Ni at the Σ9 (221)[1-10] symmetric tilt grain boundary in fcc Rh, substituting for Rh 2.4 Å from the boundary plane, one solute atom per 0.87 nm²
functional: r2SCAN
remark: this method missed its lab check
ΔE_seg (bulk Rh substitutional reference, negative = exothermic segregation): -0.01 eV